Q: What does rigid-ion Morse (force field) give for SrZn3O4 [Pm-3m] (remark: without LO-TO splitting)?
A: The maximum zone-center phonon frequency (no LO-TO splitting) is 744 cm^-1.

Q: What does DFT-HSE06 give for K2CdSiS3Te [Cm] (remark: without LO-TO splitting)?
A: The maximum zone-center phonon frequency (no LO-TO splitting) is 529 cm^-1.